With r²SCAN+rVV10, we obtain for the etch step *Al + *NH2 + HCl(g) → *Al-Cl + NH3(g) (HCl turning NH2 into NH3; once the site has reacted with 1 HCl) on (10-10)-oriented AlN with one Al–OH bond per surface Al and one N–H bond per surface N (computational cell spanning 0.93 nm² in the surface plane) (remark: the path doesn't form the gaseous product; the surface is metastable, as it has a lower form) a Al-Cl distance at the transition state (a bond that the reaction forms) of 2.56 Å, a N-H distance at the transition state (a bond that the reaction forms) of 1.29 Å, a scissile Cl–H bond length in the transition structure of 1.55 Å, a N···Al distance in the TS, shorter of the two bonds that break of 1.94 Å, a transition-state N-Al bond length, longer of the two bonds broken of 1.95 Å and a lower bound on the imaginary frequency of the transition state of 744 cm-1.